First-principles data

[transition-state theory on rev-vdW-DF2//r²SCAN+rVV10] amorphous Si3N4 with surface densities of 4.3 NH2 and 4.3 NH per nm², reaction Mo(CO)6 → Mo(CO)5* + CO at a full inhibitor layer of butyltrihydroxysilane (bound by Si(nBu)(OH)3 + NH2* → SiC4H11O3* + NH3; 3.4 per nm²), less one molecule per cell,, 1.16 nm² periodic slab, gas held at 10 Pa (remark: not checked against measurements; from a constrained structure, not a true saddle; its edge-sharing tetrahedra may be unusually reactive; one patch of a glass that a learned potential made; the reference layer relaxed to a lower form; the slab has a lower form; with estimated vibrations): log10 of the net rate per site in s⁻¹, ignoring competing reactions (150 °C) = -12.7, log10 of the net rate per site in s⁻¹, ignoring competing reactions (250 °C) = -10.3, log10 of the net rate per site in s⁻¹, ignoring competing reactions (350 °C) = -8.7
[ωB97M-V//PBE0-D3(BJ)] gas-phase reaction SeH(NHMe) → SeH2 + HN=CH2 (remark: not checked against measurements): reaction enthalpy at 298 K = 26.5 kJ/mol, Gibbs energy of reaction at 298 K and 1 bar = -18 kJ/mol, Gibbs energy of reaction at 500 K and 1 bar = -47 kJ/mol, Gibbs energy of reaction at 700 K and 1 bar = -77 kJ/mol